Simulation summary

KYS2 (R-3m) by LDA → electron effective mass 0.51 m_e